- Nb6CoSn2 in P-62m: r2SCAN meta-GGA magnetic moment 0.0 Bohr magnetons per atom
- CoPt6Zn in P4/mmm: r2SCAN meta-GGA magnetic moment 0.4 Bohr magnetons per atom
- RbPuRuO6 in Imma: r2SCAN meta-GGA magnetic moment 0.2 Bohr magnetons per atom
- KNaReCl6 in P-31c: r2SCAN+rVV10 magnetic moment 0.0 Bohr magnetons per atom
- Rb2SrU2O7 in I4/mmm: r2SCAN+U magnetic moment 0.0 Bohr magnetons per atom
- Li3Mn2PuS6 in C2/m: r2SCAN meta-GGA magnetic moment 1.1 Bohr magnetons per atom
- Hf6CoCu in I4/mmm: r2SCAN meta-GGA magnetic moment 0.0 Bohr magnetons per atom
- AgCd2PuO6 in R3: r2SCAN+U magnetic moment 0.0 Bohr magnetons per atom
- ThPuO4 in R-3m: r2SCAN meta-GGA magnetic moment 0.7 Bohr magnetons per atom
- FeIr2Al8 in Immm: r2SCAN meta-GGA magnetic moment 0.0 Bohr magnetons per atom
- CrN in P-6m2: r2SCAN meta-GGA magnetic moment 0.0 Bohr magnetons per atom
- SrRuF5 in C2/c: r2SCAN meta-GGA magnetic moment 0.0 Bohr magnetons per atom